formula; case; method; remark; ¹¹⁵In quadrupole coupling C_Q (eQV_zz/h) [MHz]; electric field gradient asymmetry parameter
amorphous InGaZnO4 quenched at 270 K/ps; "In atom (neighbours O at 2.02, 2.03, 2.04 and 2.06 Å; nearest metal In at 3.14 Å; 2.27 Å from the defect) at an O vacancy (charge +2; the missing O was bonded to 2 In, 1 Ga and 1 Zn; nearest metals In at 2.3 Å, Zn at 2.5 Å, In at 3.0 Å, Ga at 3.3 Å and Ga at 3.4 Å)"; LAK on r²SCAN geometries; "such values missed their lab check, which had only other elements; a learned potential made the glass; includes a lasting rearrangement of the glass; the sign means little, as η is near 1"; 302; 0.92